DFT results

Compound, Case, Theory, Remark, Harmonic normal-mode frequency [cm^-1]
"hydroxylated α-cristobalite SiO₂(101) (single silanols, 4.9 OH/nm²)", "band of the O-H stretch of hydrogen-bonded OH2 bonded to La (one mode per cell) at the reacting site after the step La-O-H* + Hf(NMe2)4 → La-O-Hf(NMe2)3* + HNMe2 (earlier: LaCp3 binds at O-H and loses Cp as CpH, then H2O replaces the grafted group's Cp with OH, releasing CpH (twice)), in-plane cell area of 1.6 nm²", rev-vdW-DF2, "such values missed their lab check in r2SCAN+rVV10; other bonds also changed, which the equation doesn't show; the product may have lower forms", 3068